| formula | symmetry | case | method | remark | kL (T = 300 K, boundary scattering length 20 nm) [W/mK] | kL (T = 300 K, boundary scattering length 100 nm) [W/mK] | kL (T = 300 K, boundary scattering length 1000 nm) [W/mK] |
|---|---|---|---|---|---|---|---|
| α-Ga2O3 | - | Ni_{i} defect, q = +2, S = 2/2, n_def = 1×10²⁰ cm⁻³, without phonon–carrier scattering, orientational average | r2SCAN + T-matrix and Boltzmann transport | this method missed its lab check on dopants that give free carriers; the defect's scattering is probably a little low; leaves out scattering by the defect's spin or reorientation | 5.10 | 7.54 | 11.1 |
| 4H-SiC | P6_3mc | N_{i} defect, 4H polytype, -1 charge state, defect concentration 1×10²⁰ cm⁻³, free-carrier scattering neglected, directionally averaged | r2SCAN + T-matrix and Boltzmann transport | this method missed its lab check on dopants that give free carriers; the defect's scattering is probably a little low | 25.1 | 53.3 | 92.5 |